Calculated properties

Calculations on Na2InSbI5Br (P1) with MS2 (remark: doubtful: it includes the strain energy of another functional's geometry) yield an enthalpy of mixing ΔH_mix from the R3 end members Na2InSbI6 and Na2InSbBr6 of 4.528 meV/atom.
Calculations on Na2InSbI3Br3 (P1) with DFT-HSE06 (remark: doubtful: it includes the strain energy of another functional's geometry) yield an enthalpy of mixing ΔH_mix from the R3 end members Na2InSbI6 and Na2InSbBr6 of 9.737 meV/atom.